First-principles data

- Te_As at the Pt(001)/GaAs(001) interface, at a coverage of 1.56 × 10¹⁴ atoms cm⁻²: HSE06 hybrid DFT (remark: a lone dopant may differ; an idealized interface; the same calculation in r2SCAN failed its lab check on Si and Ge) energy relative to the main interface site (in place of As, in the interior of GaAs) 1.34 eV, energy relative to the main interface site (in place of As, in the fourth atomic layer of GaAs) 0.32 eV, energy relative to the main interface site (in place of As, in the second atomic layer of GaAs) 0.00 eV